Relaxed structures from a DFT study of vanadium on Sn's site in free-standing monolayer 1T-SnS2

They can include metastable forms and reference structures, such as a clean host or a free molecule. Learned potentials proposed many of the starting structures, and made any amorphous part.

A slab (S72Sn35V, charge +2, net moment 1 μB), relaxed in HSE06:
108
Lattice="21.9573 0 0 -10.9787 19.0156 0 0 0 19" pbc="T T F"
S 3.768 4.288 7.675
S 12.815 13.603 7.725
S 7.365 4.228 7.803
S 18.192 4.269 7.753
S 1.82 7.389 7.825
S 5.513 7.428 7.796
S 9.166 7.397 7.819
S 12.812 7.386 7.838
S 16.455 7.406 7.848
S 10.975 10.543 7.823
S 14.652 10.544 7.846
S 7.329 10.585 7.835
S 5.47 1.039 7.869
S 9.151 1.044 7.874
S 12.825 1.048 7.89
S 16.516 1.047 7.923
S -0.03 4.156 7.866
S 10.994 4.217 7.85
S 14.626 4.215 7.862
S -1.84 7.382 7.861
S -3.664 10.569 7.888
S -0.011 10.565 7.875
S 3.652 10.573 7.85
S -1.843 13.741 7.903
S 1.821 13.739 7.887
S 5.49 13.749 7.871
S -5.502 13.755 7.901
S 9.164 13.773 7.861
S -3.686 16.903 7.912
S -0.007 16.898 7.898
S 3.671 16.907 7.899
S 7.344 16.924 7.904
S -7.372 16.967 7.968
S 1.71 1.002 8.053
S 11.078 17.068 8.063
S 20.313 1.034 8.166
Sn 2.033 3.259 9.036
Sn 19.921 3.305 9.142
Sn 12.814 15.608 9.094
Sn 5.575 3.196 9.242
Sn 3.699 6.385 9.228
Sn 7.337 0.005 9.34
Sn 9.176 3.171 9.3
Sn 12.797 3.164 9.327
Sn 16.404 3.163 9.33
Sn 10.98 6.335 9.295
Sn 14.621 6.34 9.304
Sn 0.008 6.358 9.289
Sn 7.343 6.357 9.255
Sn 18.26 6.387 9.296
Sn -1.827 9.52 9.329
Sn 1.832 9.521 9.303
Sn 5.496 9.523 9.28
Sn 9.145 9.497 9.284
Sn 12.805 9.488 9.289
Sn 16.464 9.506 9.323
Sn 10.95 12.621 9.276
Sn 14.662 12.623 9.302
Sn 0 12.682 9.345
Sn 3.654 12.679 9.322
Sn 7.306 12.672 9.305
Sn 1.826 15.842 9.349
Sn 5.483 15.838 9.345
Sn 0.004 19.009 9.338
Sn 3.687 0.083 9.398
Sn -3.654 12.68 9.351
Sn -1.828 15.846 9.361
Sn 9.121 15.829 9.369
Sn -5.483 15.854 9.38
Sn 3.652 19.003 9.355
Sn 7.311 18.989 9.424
V 10.946 18.954 9.461
S 1.828 5.182 10.649
S 3.677 2.267 10.711
S -1.811 5.223 10.721
S 5.49 5.3 10.681
S 9.141 5.29 10.735
S 16.482 5.283 10.748
S 3.656 8.426 10.729
S 7.317 8.45 10.727
S 10.977 8.453 10.74
S 9.15 11.617 10.747
S 12.803 11.623 10.727
S -7.399 14.815 10.737
S 11.05 14.788 10.707
S 7.321 2.137 10.753
S 10.976 2.116 10.779
S 14.637 2.112 10.8
S 18.349 2.178 10.767
S 12.808 5.286 10.762
S -3.653 8.44 10.779
S 0.009 8.424 10.761
S 14.634 8.448 10.758
S -5.499 11.618 10.789
S -1.829 11.611 10.796
S 1.832 11.606 10.777
S 5.488 11.605 10.757
S -3.676 14.789 10.818
S -0.004 14.785 10.805
S 3.661 14.78 10.791
S 7.315 14.758 10.793
S 5.48 17.95 10.827
S 9.181 17.923 10.77
S -5.509 17.989 10.82
S -1.839 17.965 10.8
S 1.824 17.956 10.801
S -9.24 18.285 11.038
S 0.681 0.967 11.325

A slab (S72Sn35V, charge +2, net moment 3 μB), relaxed in HSE06:
108
Lattice="21.9573 0 0 -10.9787 19.0156 0 0 0 19" pbc="T T F"
S 5.556 1.101 7.637
S 3.786 4.296 7.557
S 18.192 4.269 7.613
S 12.803 13.589 7.593
S 9.179 1.055 7.727
S 0.002 4.156 7.728
S 11.007 4.226 7.729
S 14.631 4.214 7.739
S 7.385 4.253 7.68
S -1.834 7.377 7.731
S 1.831 7.384 7.718
S 5.518 7.43 7.698
S 9.173 7.405 7.718
S 12.814 7.387 7.724
S 16.457 7.403 7.72
S 10.971 10.542 7.722
S 14.648 10.537 7.717
S 7.324 10.576 7.743
S -5.507 13.746 7.742
S -3.683 16.91 7.749
S 12.83 1.047 7.762
S 16.507 1.039 7.792
S -3.664 10.562 7.756
S -0.009 10.557 7.758
S 3.651 10.565 7.751
S -1.845 13.735 7.767
S 1.815 13.729 7.771
S 5.48 13.735 7.768
S 9.143 13.744 7.765
S -0.01 16.895 7.767
S 3.657 16.895 7.776
S 7.319 16.904 7.785
S -7.392 16.972 7.773
S 10.991 16.975 7.898
S 1.714 1.004 7.977
S 20.287 1.028 7.987
Sn 2.05 3.283 8.92
Sn 12.77 15.614 8.932
Sn 19.923 3.257 8.974
Sn 3.797 0.13 9.068
Sn 5.6 3.226 9.112
Sn 3.706 6.396 9.129
Sn 7.373 0.008 9.17
Sn 9.196 3.178 9.171
Sn 12.809 3.162 9.205
Sn 16.412 3.151 9.204
Sn 0.006 6.343 9.16
Sn 10.993 6.339 9.186
Sn 14.63 6.336 9.182
Sn 7.357 6.369 9.154
Sn 18.266 6.369 9.159
Sn -1.829 9.511 9.203
Sn 1.828 9.518 9.199
Sn 5.497 9.526 9.187
Sn 9.149 9.5 9.191
Sn 12.809 9.489 9.176
Sn 16.465 9.501 9.193
Sn 10.94 12.62 9.177
Sn 14.649 12.627 9.156
Sn -3.661 12.677 9.209
Sn -0.005 12.677 9.224
Sn 3.65 12.677 9.217
Sn 7.301 12.668 9.211
Sn -1.83 15.841 9.218
Sn 1.824 15.838 9.226
Sn 5.478 15.837 9.231
Sn -5.497 15.851 9.192
Sn 0.019 19.008 9.206
Sn 3.658 18.997 9.228
Sn 9.108 15.825 9.258
V 10.952 18.89 9.309
Sn 7.322 18.984 9.289
S 3.713 2.204 10.54
S 1.843 5.177 10.543
S 7.328 2.125 10.602
S 18.337 2.175 10.633
S -1.799 5.183 10.567
S 5.498 5.295 10.575
S 9.151 5.283 10.623
S 12.818 5.282 10.644
S 16.488 5.279 10.619
S -3.65 8.429 10.646
S 0.005 8.409 10.64
S 3.655 8.425 10.633
S 7.32 8.445 10.634
S 10.987 8.449 10.637
S 14.643 8.447 10.637
S -5.504 11.63 10.647
S 12.814 11.625 10.608
S 11.05 14.776 10.596
S -7.412 14.851 10.562
S -5.553 18.017 10.607
S 10.978 2.112 10.651
S 14.634 2.11 10.675
S -1.841 11.612 10.665
S 1.82 11.603 10.668
S 5.479 11.601 10.663
S 9.149 11.607 10.656
S -3.698 14.807 10.659
S -0.019 14.786 10.676
S 3.648 14.778 10.679
S 7.302 14.753 10.689
S 9.141 17.922 10.669
S -1.851 17.965 10.657
S 1.816 17.954 10.676
S 5.468 17.95 10.7
S -9.319 18.248 11.046
S 0.586 0.827 11.443

A slab (S72Sn35V, charge +2, net moment 1 μB), relaxed in HSE06:
108
Lattice="21.9573 0 0 -10.9787 19.0156 0 0 0 19" pbc="T T F"
S 5.615 1.11 7.631
S 3.779 4.287 7.634
S 7.401 4.26 7.746
S 18.188 4.27 7.724
S 12.803 13.597 7.726
S 9.205 1.05 7.789
S -0.001 4.138 7.831
S 11.02 4.229 7.816
S 14.637 4.212 7.844
S -1.83 7.364 7.841
S 1.831 7.374 7.815
S 5.523 7.427 7.791
S 9.183 7.41 7.817
S 12.821 7.39 7.833
S 16.46 7.401 7.831
S 14.651 10.535 7.831
S 10.977 10.551 7.845
S -5.504 13.728 7.84
S -7.384 16.924 7.83
S -3.666 16.894 7.813
S 12.84 1.043 7.852
S 16.507 1.032 7.9
S -0.005 10.543 7.86
S -3.66 10.55 7.863
S 3.656 10.556 7.852
S 7.335 10.579 7.854
S -1.838 13.719 7.86
S 1.823 13.716 7.868
S 5.489 13.726 7.877
S 9.159 13.761 7.902
S 0.002 16.884 7.851
S 3.664 16.886 7.876
S 7.326 16.893 7.902
S 1.72 0.98 8.025
S 20.264 1.031 8.095
S 11.037 17.015 8.099
Sn 3.848 0.13 9.002
Sn 2.048 3.246 9.005
Sn 19.918 3.254 9.085
Sn 12.789 15.604 9.087
Sn 7.391 0.002 9.214
Sn 5.608 3.224 9.157
Sn 9.204 3.174 9.24
Sn 3.709 6.38 9.216
Sn 7.362 6.364 9.241
Sn 16.412 3.147 9.314
Sn 12.813 3.158 9.301
Sn 0.015 6.325 9.265
Sn 10.997 6.336 9.286
Sn 14.633 6.333 9.292
Sn 18.268 6.362 9.271
Sn -1.822 9.499 9.31
Sn 1.834 9.504 9.3
Sn 5.501 9.518 9.288
Sn 9.153 9.498 9.302
Sn 12.812 9.487 9.292
Sn 16.47 9.496 9.305
Sn 10.943 12.621 9.315
Sn 14.656 12.62 9.271
Sn -3.652 12.668 9.309
Sn 0.003 12.665 9.321
Sn 3.655 12.666 9.32
Sn 7.306 12.667 9.329
Sn -5.482 15.846 9.263
Sn -1.819 15.832 9.298
Sn 1.83 15.828 9.319
Sn 5.481 15.828 9.336
Sn 0.026 19.001 9.286
Sn 3.655 18.99 9.328
Sn 9.114 15.836 9.409
Sn 7.302 18.971 9.407
V 10.915 18.969 9.457
S 3.745 2.147 10.563
S 7.33 2.111 10.649
S 1.86 5.15 10.63
S 5.505 5.272 10.65
S -5.577 18.031 10.628
S 10.974 2.105 10.732
S 18.329 2.173 10.743
S -1.792 5.174 10.678
S 9.151 5.27 10.708
S 12.816 5.276 10.746
S 16.488 5.276 10.731
S 0.013 8.395 10.744
S 3.661 8.407 10.728
S 7.322 8.432 10.734
S 10.989 8.442 10.746
S 14.647 8.443 10.75
S 12.825 11.622 10.731
S -3.69 14.81 10.742
S 11.059 14.769 10.745
S -7.381 14.857 10.678
S -1.856 17.962 10.726
S 14.629 2.103 10.777
S -3.644 8.424 10.756
S -5.494 11.628 10.756
S -1.833 11.606 10.767
S 1.824 11.592 10.768
S 5.479 11.589 10.769
S 9.148 11.598 10.779
S 7.294 14.745 10.812
S -0.016 14.78 10.767
S 3.647 14.77 10.779
S 1.808 17.947 10.768
S 5.448 17.941 10.811
S 9.114 17.928 10.792
S 0.338 1.335 11.358
S -9.659 18.649 11.369

A slab (S72Sn35V, charge +1, net moment 2 μB), relaxed in HSE06:
108
Lattice="21.9573 0 0 -10.9787 19.0156 0 0 0 19" pbc="T T F"
S 18.176 4.311 7.868
S 12.821 13.585 7.868
S 7.297 16.89 7.947
S 9.156 1.046 8.026
S 12.808 1.05 8.015
S 1.848 1.067 8.039
S 5.519 1.062 8.02
S 16.474 1.057 7.991
S 20.206 1.078 8.046
S 3.679 4.249 8.02
S 7.357 4.248 7.991
S 10.987 4.227 8.004
S 14.615 4.229 7.992
S 5.484 7.406 8.027
S 9.154 7.402 8.005
S 12.807 7.395 8.002
S 16.459 7.417 8.016
S 3.637 10.55 8.049
S 10.97 10.542 7.993
S 14.653 10.546 8.016
S 7.313 10.568 8.016
S 5.469 13.721 8.009
S 9.152 13.738 7.992
S -0.024 16.891 8.048
S 3.638 16.891 8.008
S 11.035 16.96 8.047
S 0.037 4.138 8.112
S -1.817 7.376 8.063
S 1.815 7.367 8.075
S -3.659 10.565 8.07
S -0.009 10.55 8.076
S -1.846 13.733 8.075
S 1.806 13.72 8.051
S -5.5 13.754 8.063
S -3.692 16.904 8.075
S -7.378 16.979 8.112
Sn 19.924 3.263 9.19
Sn 12.788 15.623 9.191
V 10.949 18.999 9.289
Sn 5.569 3.215 9.438
Sn 16.417 3.158 9.428
Sn 10.943 12.639 9.429
Sn 5.485 15.844 9.439
Sn 9.133 15.875 9.424
Sn 7.336 18.989 9.423
Sn 7.326 0.018 9.498
Sn 3.673 0.137 9.496
Sn 1.955 3.113 9.496
Sn 9.178 3.172 9.46
Sn 12.803 3.163 9.461
Sn 0.01 6.315 9.536
Sn 3.679 6.335 9.498
Sn 10.98 6.339 9.46
Sn 14.625 6.34 9.456
Sn 7.336 6.362 9.461
Sn 18.269 6.373 9.463
Sn -1.827 9.504 9.522
Sn 1.826 9.498 9.522
Sn 5.486 9.511 9.481
Sn 9.141 9.506 9.462
Sn 12.802 9.496 9.456
Sn 16.463 9.505 9.496
Sn 14.654 12.635 9.463
Sn -3.661 12.682 9.522
Sn -0.005 12.674 9.524
Sn 3.651 12.673 9.489
Sn 7.305 12.682 9.453
Sn -1.84 15.848 9.521
Sn 1.822 15.841 9.488
Sn -5.504 15.867 9.536
Sn 0.001 19.012 9.48
Sn 3.657 19.001 9.452
S 18.356 2.156 10.822
S 11.045 14.819 10.822
S 9.199 17.989 10.762
S 7.364 2.139 10.92
S 10.997 2.116 10.923
S 14.65 2.108 10.908
S -1.852 5.174 10.869
S 5.534 5.308 10.921
S 9.162 5.29 10.909
S 12.814 5.281 10.909
S 16.47 5.266 10.886
S 14.628 8.446 10.922
S 7.331 8.466 10.923
S 10.981 8.457 10.909
S 5.492 11.621 10.926
S 9.151 11.634 10.909
S 12.795 11.631 10.886
S -7.423 14.825 10.869
S 3.669 14.795 10.921
S 7.329 14.794 10.886
S 1.831 17.962 10.925
S 5.498 17.966 10.886
S 3.84 2.218 10.966
S 1.828 5.202 10.956
S -3.667 8.433 10.955
S -0.008 8.423 10.978
S 3.66 8.433 10.953
S -5.509 11.624 10.955
S -1.839 11.615 10.975
S 1.83 11.615 10.962
S -3.688 14.798 10.977
S -0.005 14.793 10.962
S -5.558 17.998 10.955
S -1.845 17.969 10.952
S 0.516 1.479 11.132
S -9.437 18.72 11.13

A slab (S72Sn35V, charge +1, net moment 2 μB), relaxed in HSE06:
108
Lattice="21.9573 0 0 -10.9787 19.0156 0 0 0 19" pbc="T T F"
S 10.999 17.021 7.946
S 20.175 0.932 8.038
S 16.464 1.034 8.023
S 0.055 4.245 8.006
S 3.685 4.235 8.045
S 10.976 4.22 8.045
S 14.639 4.218 8.02
S 18.304 4.209 7.969
S -1.829 7.406 8.021
S 5.5 7.407 8.05
S 9.152 7.398 8.044
S 12.81 7.399 8.034
S 16.473 7.394 8.025
S 10.982 10.578 8.046
S 5.414 1.038 8.124
S 9.117 1.049 8.08
S 12.796 1.047 8.054
S 7.315 4.218 8.063
S 1.845 7.402 8.052
S -3.665 10.578 8.061
S -0.002 10.573 8.062
S 3.66 10.572 8.067
S 7.325 10.582 8.058
S 14.637 10.58 8.059
S -1.844 13.744 8.086
S 1.823 13.737 8.078
S 5.485 13.734 8.085
S -5.503 13.756 8.107
S 9.152 13.782 8.089
S 12.811 13.793 8.111
S 7.329 16.85 8.074
S -7.355 16.917 8.144
S -3.69 16.91 8.11
S -0.018 16.902 8.08
S 3.655 16.893 8.067
S 1.632 1.037 8.251
Sn 20.149 3.126 9.348
V 10.887 18.709 9.264
Sn 10.97 0.002 9.522
Sn 14.633 -0.001 9.5
Sn 5.512 3.17 9.533
Sn 9.159 3.17 9.511
Sn 12.816 3.167 9.488
Sn 16.481 3.16 9.45
Sn 1.898 3.309 9.517
Sn -3.648 6.318 9.455
Sn 7.332 6.344 9.502
Sn 10.987 6.336 9.488
Sn 14.646 6.331 9.471
Sn -0.014 6.361 9.469
Sn 3.683 6.381 9.507
Sn -5.482 9.493 9.498
Sn -1.835 9.512 9.5
Sn 1.826 9.519 9.511
Sn 5.494 9.519 9.51
Sn 9.154 9.508 9.498
Sn 12.813 9.502 9.495
Sn -7.307 12.659 9.541
Sn -3.66 12.676 9.538
Sn -0.007 12.681 9.526
Sn 3.648 12.677 9.529
Sn 7.306 12.669 9.528
Sn 10.977 12.672 9.5
Sn -1.833 15.849 9.547
Sn 1.816 15.848 9.527
Sn 5.458 15.841 9.536
Sn 7.32 19.012 9.465
Sn 3.613 -0.002 9.634
Sn 7.301 0.003 9.554
Sn -9.07 15.824 9.649
Sn -5.477 15.848 9.582
Sn 9.058 15.827 9.607
S 0.105 1.867 10.639
S 14.668 2.117 10.931
S 18.366 2.117 10.883
S -1.796 5.202 10.875
S 12.824 5.281 10.933
S 16.493 5.262 10.905
S -3.646 8.414 10.934
S -0.007 8.442 10.946
S 14.645 8.439 10.937
S 10.985 8.453 10.942
S -9.334 17.978 10.893
S 5.51 17.97 10.949
S 9.238 18.01 10.86
S 7.323 2.122 10.985
S 10.99 2.119 10.958
S 3.644 2.162 10.989
S 1.822 5.321 10.972
S 5.488 5.297 10.956
S 9.156 5.288 10.95
S 3.661 8.462 10.965
S 7.325 8.458 10.951
S -5.484 11.594 10.977
S -1.831 11.61 10.973
S 1.823 11.616 10.975
S 5.486 11.615 10.977
S 9.155 11.629 10.957
S 12.798 11.624 10.961
S -3.654 14.785 11.007
S -0.003 14.789 10.986
S 3.645 14.79 10.985
S 7.277 14.769 11.024
S 10.957 14.832 10.953
S -5.517 17.962 11.037
S -1.838 17.965 10.99
S 1.833 17.965 10.966
S -7.287 14.757 11.054

A slab (S72Sn35V, net moment 1 μB), relaxed in HSE06:
108
Lattice="21.9573 0 0 -10.9787 19.0156 0 0 0 19" pbc="T T F"
S 10.978 4.224 8.049
S 14.645 4.224 8.05
S 12.811 7.399 8.05
S 10.978 10.576 8.047
S 10.979 17.026 8.016
S 1.758 1.003 8.078
S 5.473 1.047 8.054
S 16.484 1.047 8.053
S 20.199 1.003 8.076
S 9.144 1.051 8.058
S 12.813 1.051 8.057
S 0 4.216 8.067
S 3.633 4.208 8.069
S 7.312 4.224 8.051
S 18.324 4.208 8.068
S -1.824 7.389 8.077
S 1.824 7.389 8.077
S 5.48 7.393 8.065
S 9.146 7.399 8.05
S 16.477 7.393 8.063
S -3.656 10.564 8.076
S 0 10.562 8.081
S 3.656 10.564 8.076
S 7.318 10.577 8.063
S 14.639 10.577 8.062
S -5.487 13.738 8.077
S -1.83 13.731 8.078
S 1.83 13.731 8.078
S 5.487 13.737 8.077
S 9.151 13.778 8.07
S 12.806 13.778 8.069
S -7.326 16.887 8.06
S -3.665 16.898 8.069
S 0 16.899 8.069
S 3.664 16.898 8.068
S 7.326 16.886 8.06
V 10.979 18.917 9.271
Sn 3.62 0.002 9.497
Sn 7.305 0.002 9.509
Sn 10.979 0.002 9.51
Sn 14.652 0.002 9.508
Sn 18.337 0.002 9.496
Sn -1.793 3.132 9.53
Sn 1.793 3.132 9.531
Sn 5.475 3.164 9.497
Sn 9.144 3.169 9.499
Sn 12.813 3.169 9.498
Sn 16.482 3.164 9.495
Sn -3.65 6.321 9.518
Sn 0 6.325 9.531
Sn 3.649 6.321 9.519
Sn 7.315 6.337 9.502
Sn 10.979 6.34 9.494
Sn 14.642 6.337 9.5
Sn -5.487 9.505 9.515
Sn -1.829 9.501 9.53
Sn 1.829 9.501 9.53
Sn 5.487 9.505 9.517
Sn 9.149 9.514 9.499
Sn 12.808 9.514 9.498
Sn -7.321 12.687 9.517
Sn -3.659 12.675 9.529
Sn 0 12.675 9.53
Sn 3.659 12.675 9.53
Sn 7.32 12.688 9.518
Sn 10.979 12.695 9.487
Sn -5.487 15.85 9.529
Sn -1.83 15.847 9.523
Sn 1.83 15.847 9.523
Sn 5.486 15.85 9.529
Sn -9.124 15.886 9.545
Sn 9.124 15.886 9.545
S -0.001 1.931 10.85
S 14.646 2.116 10.949
S 9.149 5.284 10.947
S 12.808 5.284 10.946
S 10.979 8.458 10.946
S 12.797 11.637 10.95
S 10.979 14.842 10.934
S -9.279 18.042 10.852
S 9.279 18.041 10.852
S 3.649 2.105 10.952
S 7.311 2.116 10.95
S 10.979 2.118 10.951
S 18.308 2.105 10.951
S -1.821 5.26 10.973
S 1.82 5.26 10.975
S 5.49 5.275 10.956
S 16.467 5.275 10.954
S -3.662 8.441 10.969
S 0 8.445 10.979
S 3.661 8.441 10.97
S 7.325 8.454 10.954
S 14.632 8.454 10.953
S -5.496 11.62 10.969
S -1.831 11.618 10.979
S 1.831 11.618 10.979
S 5.496 11.62 10.97
S 9.16 11.637 10.95
S -7.318 14.797 10.983
S -3.659 14.792 10.977
S 0 14.793 10.975
S 3.659 14.793 10.976
S 7.318 14.798 10.984
S -5.516 17.966 10.957
S -1.837 17.965 10.961
S 1.836 17.965 10.961
S 5.516 17.966 10.956

A slab (S72Sn35V, net moment 3 μB), relaxed in HSE06:
108
Lattice="21.9573 0 0 -10.9787 19.0156 0 0 0 19" pbc="T T F"
S 16.466 1.036 8.034
S 14.638 4.215 8.026
S 18.291 4.222 7.962
S 0.059 4.257 7.994
S 3.706 4.251 8.045
S -1.83 7.413 8.002
S 1.849 7.409 8.037
S 5.505 7.405 8.047
S 9.153 7.388 8.05
S 12.81 7.389 8.035
S 16.47 7.393 8.015
S -3.665 10.578 8.036
S -0.002 10.576 8.04
S 3.66 10.57 8.048
S 7.32 10.563 8.045
S 10.981 10.558 8.041
S 14.64 10.566 8.039
S 9.141 13.72 8.045
S 7.302 16.876 8.041
S 5.421 1.046 8.145
S 12.796 1.048 8.057
S 20.172 0.951 8.055
S 9.12 1.052 8.087
S 7.319 4.216 8.077
S 10.977 4.217 8.056
S -1.842 13.747 8.063
S 1.819 13.738 8.056
S 5.478 13.728 8.05
S 12.811 13.737 8.054
S -5.498 13.755 8.064
S -3.686 16.916 8.099
S -0.019 16.905 8.072
S 3.647 16.894 8.054
S 10.96 16.914 8.083
S -7.335 16.957 8.111
S 1.672 1.064 8.288
Sn 20.139 3.123 9.33
Sn -3.65 6.321 9.442
Sn -0.014 6.36 9.449
Sn 9.16 3.167 9.524
Sn 12.82 3.162 9.496
Sn 16.485 3.15 9.456
Sn 1.912 3.312 9.499
Sn 7.334 6.344 9.51
Sn 10.99 6.335 9.497
Sn 14.648 6.329 9.471
Sn 3.687 6.386 9.5
Sn -1.837 9.517 9.477
Sn 1.827 9.523 9.49
Sn 5.499 9.525 9.498
Sn 9.156 9.509 9.495
Sn 12.814 9.504 9.487
Sn 16.469 9.502 9.479
Sn -3.671 12.684 9.505
Sn -0.008 12.685 9.503
Sn 3.657 12.684 9.502
Sn 7.32 12.679 9.498
Sn 10.976 12.676 9.493
Sn 14.629 12.679 9.501
Sn -1.843 15.85 9.53
Sn 1.824 15.849 9.511
Sn 5.489 15.843 9.504
Sn 9.147 15.842 9.497
Sn -5.514 15.851 9.545
Sn 12.777 15.858 9.515
V 10.895 18.872 9.499
Sn -0.005 19.014 9.521
Sn 3.666 19.009 9.498
Sn 7.345 18.994 9.483
Sn 7.3 -0.001 9.559
Sn 5.514 3.168 9.552
Sn -7.366 19.002 9.668
S 0.083 1.98 10.711
S 14.662 2.116 10.936
S 18.353 2.126 10.888
S -1.804 5.218 10.855
S 12.826 5.279 10.938
S 16.493 5.266 10.902
S -3.649 8.425 10.914
S -0.008 8.447 10.923
S 10.988 8.445 10.942
S 14.649 8.436 10.928
S -5.491 11.606 10.943
S -1.836 11.615 10.945
S 1.823 11.621 10.949
S 9.149 11.609 10.946
S 12.807 11.606 10.944
S -9.263 17.945 10.943
S 9.168 17.946 10.913
S 5.492 17.962 10.944
S 7.334 2.121 10.999
S 10.993 2.115 10.964
S 3.656 2.179 11.005
S 1.828 5.334 10.955
S 5.491 5.306 10.963
S 9.16 5.286 10.96
S 3.661 8.471 10.952
S 7.324 8.456 10.95
S 5.488 11.621 10.952
S -7.336 14.779 10.965
S -3.669 14.785 10.975
S -0.005 14.788 10.965
S 3.654 14.789 10.956
S 7.312 14.776 10.951
S 10.963 14.762 10.955
S -5.491 17.952 11.038
S -1.832 17.96 10.986
S 1.831 17.961 10.96

A slab (S72Sn35V, charge -1, net moment 2 μB), relaxed in r2SCAN+rVV10:
108
Lattice="21.931 0 0 -10.9655 18.9928 0 0 0 19" pbc="T T F"
S 5.475 1.051 8.038
S 9.136 1.052 8.037
S 12.796 1.052 8.038
S 16.456 1.051 8.04
S 0 4.23 8.025
S 3.648 4.215 8.037
S 7.308 4.219 8.037
S 10.966 4.219 8.037
S 14.623 4.218 8.037
S 18.283 4.215 8.038
S -1.825 7.388 8.032
S 1.826 7.388 8.032
S 5.479 7.385 8.034
S 9.137 7.386 8.035
S 12.794 7.386 8.035
S 16.452 7.385 8.035
S -3.653 10.552 8.031
S 0 10.553 8.031
S 3.654 10.553 8.032
S 7.309 10.555 8.034
S 10.966 10.554 8.033
S 14.622 10.555 8.033
S -5.479 13.718 8.031
S -1.826 13.717 8.032
S 1.827 13.717 8.032
S 5.48 13.718 8.033
S 9.139 13.727 8.036
S 12.793 13.727 8.035
S -7.302 16.878 8.025
S -3.653 16.88 8.033
S 0.001 16.881 8.035
S 3.654 16.88 8.035
S 7.301 16.878 8.026
S 1.759 1.015 8.089
S 20.173 1.015 8.09
S 10.966 16.963 8.088
V 0 0 9.499
Sn 3.599 0 9.5
Sn 7.291 0 9.5
Sn 10.966 0 9.5
Sn 14.64 0 9.501
Sn 18.332 0.001 9.501
Sn -1.799 3.117 9.501
Sn 1.799 3.117 9.5
Sn 5.465 3.155 9.499
Sn 9.132 3.162 9.5
Sn 12.799 3.162 9.501
Sn 16.466 3.155 9.5
Sn -3.645 6.314 9.498
Sn 0 6.31 9.499
Sn 3.646 6.314 9.497
Sn 7.305 6.327 9.498
Sn 10.966 6.331 9.5
Sn 14.626 6.328 9.499
Sn -5.483 9.496 9.496
Sn -1.827 9.49 9.495
Sn 1.828 9.49 9.496
Sn 5.483 9.496 9.496
Sn 9.138 9.503 9.497
Sn 12.793 9.503 9.496
Sn -7.32 12.679 9.495
Sn -3.661 12.665 9.495
Sn 0 12.662 9.495
Sn 3.661 12.665 9.497
Sn 7.32 12.679 9.497
Sn 10.966 12.683 9.495
Sn -5.501 15.838 9.498
Sn -1.833 15.831 9.498
Sn 1.834 15.83 9.499
Sn 5.501 15.838 9.5
Sn -9.166 15.875 9.498
Sn 9.166 15.876 9.499
S 0.001 2.03 10.911
S -9.207 17.977 10.91
S 9.208 17.978 10.911
S 3.664 2.115 10.974
S 7.312 2.114 10.965
S 10.966 2.112 10.965
S 14.62 2.114 10.966
S 18.267 2.116 10.975
S -1.827 5.268 10.96
S 1.828 5.267 10.96
S 5.486 5.276 10.964
S 9.139 5.277 10.964
S 12.792 5.277 10.964
S 16.445 5.276 10.965
S -3.656 8.438 10.959
S 0 8.439 10.959
S 3.657 8.438 10.959
S 7.312 8.441 10.961
S 10.966 8.441 10.962
S 14.619 8.441 10.961
S -5.486 11.607 10.958
S -1.829 11.606 10.958
S 1.829 11.606 10.959
S 5.487 11.607 10.959
S 9.141 11.604 10.962
S 12.791 11.604 10.961
S -7.318 14.776 10.958
S -3.658 14.773 10.96
S 0 14.773 10.96
S 3.658 14.773 10.961
S 7.318 14.776 10.96
S 10.966 14.762 10.971
S -5.49 17.941 10.961
S -1.83 17.94 10.962
S 1.83 17.94 10.963
S 5.491 17.941 10.962
